{"formula": "Sc3Zr", "sg": "P4/mmm, #123", "xc": "PET-OMat-S (machine-learned potential)", "c44 [GPa]": 31.64, "ν (Hill average)": 0.325, "polycrystalline P-wave velocity [km s⁻¹]": 4.729, "transverse sound velocity v_t of the polycrystalline aggregate [km s⁻¹]": 2.408, "Debye temperature (elastic) [K]": 278.0}
{"formula": "CaScBi2", "sg": "R-3m, #166", "xc": "GGA-PBEsol", "c44 [GPa]": 33.10}
{"formula": "MgCu2TiS4", "sg": "I-4, #82", "xc": "r²SCAN", "c44 [GPa]": 28.09, "ν (Hill average)": 0.372, "polycrystalline P-wave velocity [km s⁻¹]": 5.517, "transverse sound velocity v_t of the polycrystalline aggregate [km s⁻¹]": 2.488, "Debye temperature (elastic) [K]": 310.0}
{"formula": "LaYRuCu", "sg": "F-43m", "xc": "GGA-PBEsol", "c44 [GPa]": 21.72, "ν (Hill average)": 0.375, "polycrystalline P-wave velocity [km s⁻¹]": 3.976, "transverse sound velocity v_t of the polycrystalline aggregate [km s⁻¹]": 1.776, "Debye temperature (elastic) [K]": 217.0}
{"formula": "Ba2CuZn", "sg": "R3m, #160", "xc": "MACE-MPA-0 (machine-learned potential)", "c44 [GPa]": 4.25, "ν (Hill average)": 0.265, "polycrystalline P-wave velocity [km s⁻¹]": 2.249, "transverse sound velocity v_t of the polycrystalline aggregate [km s⁻¹]": 1.271, "Debye temperature (elastic) [K]": 124.6}
{"formula": "FeCo9", "sg": "P-6m2, #187", "xc": "PET-OMat-S (machine-learned potential)", "c44 [GPa]": 74.16, "ν (Hill average)": 0.233}
{"formula": "Ta2Mo", "sg": "P-3m1", "xc": "EAM (force field)", "c44 [GPa]": 72.14, "ν (Hill average)": 0.330, "polycrystalline P-wave velocity [km s⁻¹]": 4.608, "transverse sound velocity v_t of the polycrystalline aggregate [km s⁻¹]": 2.320, "Debye temperature (elastic) [K]": 300.5}
{"formula": "Ti2TaMo3", "sg": "P4mm, #99", "xc": "PET-OMAD-S (machine-learned potential)", "c44 [GPa]": 30.85, "ν (Hill average)": 0.382, "polycrystalline P-wave velocity [km s⁻¹]": 4.828, "transverse sound velocity v_t of the polycrystalline aggregate [km s⁻¹]": 2.107, "Debye temperature (elastic) [K]": 282.4}
{"formula": "Fe3In", "sg": "P63/mmc", "xc": "MACE-MPA-0 (machine-learned potential)", "c44 [GPa]": 35.70, "ν (Hill average)": 0.341, "polycrystalline P-wave velocity [km s⁻¹]": 4.402, "transverse sound velocity v_t of the polycrystalline aggregate [km s⁻¹]": 2.164, "Debye temperature (elastic) [K]": 298.3}
{"formula": "Nb2NiAl3", "sg": "P63/mmc, #194", "xc": "PET-OMat-S (machine-learned potential)", "c44 [GPa]": 106.6, "ν (Hill average)": 0.213, "polycrystalline P-wave velocity [km s⁻¹]": 7.012, "transverse sound velocity v_t of the polycrystalline aggregate [km s⁻¹]": 4.233, "Debye temperature (elastic) [K]": 564.9}
{"formula": "YZn2Ga", "sg": "P63/mmc, #194", "xc": "PET-OMat-S (machine-learned potential)", "c44 [GPa]": 38.38, "ν (Hill average)": 0.333, "polycrystalline P-wave velocity [km s⁻¹]": 4.003, "transverse sound velocity v_t of the polycrystalline aggregate [km s⁻¹]": 2.003, "Debye temperature (elastic) [K]": 250.4}
{"formula": "Al6AsP5", "sg": "R3, #146", "xc": "PET-MAD-S 1.6+D3(BJ) (machine-learned potential)", "c44 [GPa]": 38.52, "maximum zone-centre vibrational frequency of the computational cell [cm⁻¹]": 442.5, "ν (Hill average)": 0.258, "theoretical Vickers hardness (H_v, empirical model) [GPa]": 7.122, "polycrystalline P-wave velocity [km s⁻¹]": 7.424, "transverse sound velocity v_t of the polycrystalline aggregate [km s⁻¹]": 4.240}